Calculated properties

The point defect N_{Te} in tetragonal ZnCd2MgTe4 (I-4) was studied in HSE06 (remark: further charges may be stable), where its transition level (-1/+1) above E_v equals 0.17 eV and its transition level (-1/+1) below E_c equals 1.97 eV.